| formula | functional | remark | result |
|---|---|---|---|
| amorphous Hf–Al–La–O (27.3 at.% Hf, 5.2 at.% Al, 2.1 at.% La and 65.5 at.% O) | r2SCAN+rVV10 | a learned potential made the glass | Born effective charge averaged over Al atoms 2.96 e; Born effective charge averaged over Hf atoms 4.91 e; Born effective charge averaged over La atoms 4.35 e; Born effective charge averaged over O atoms -2.42 e |
| amorphous La–Sr–O (30.5 at.% La, 11.9 at.% Sr and 57.6 at.% O) | r2SCAN+rVV10 | a learned potential made the glass | Born effective charge averaged over La atoms 3.92 e; Born effective charge averaged over O atoms -2.58 e; Born effective charge averaged over Sr atoms 2.44 e |